| Compound | Symmetry | Method | Result |
|---|---|---|---|
| monoclinic UAcRb$_2$S$_4$ | P2/m | r2SCAN+rVV10 | b-axis hole effective mass 0.76 m_e; m$_h$* (∥ a) 24 m_e |
| monoclinic BiAg$_2$F$_6$ | C2/m | DFT-r2SCAN | effective mass of holes at 10° to the c-axis 3.0 m_e; hole effective mass m$_h$* at 10° from the (100) normal 4.8 m_e; b-axis hole effective mass 17 m_e |
| In2CrF6 | P-1 | r2SCAN+U | hole effective mass along a direction 9° from [111] 6.9 m_e; hole effective mass along a direction 18° from [01$\bar{1}$] 16 m_e |
| monoclinic Ag$_2$H$_3$F$_6$ | C2/c | DFT-r2SCAN | b-axis hole effective mass 5.1 m_e; m$_h$ at 6° to the (001) plane normal 10 m_e; m$_h$ at 6° to [100] 24 m_e |